Calculated properties

Crystal, Case, Functional, Remark, Molecular ΔE_ads (negative for binding) [eV]
amorphous SiO2 with 4.1 OH per nm², "bis(cyclopentadienyl)ruthenium adsorbed on a full inhibitor layer of trimethoxy(propyl)silane (bound by Si(nPr)(OMe)3 + H* → SiC5H13O2* + CH4O; 2.8 per nm²), 1.45 nm² cell", optB88-vdW//r2SCAN+rVV10, not checked against measurements; one patch of a glass that a learned potential made; the slab has a lower form, -0.70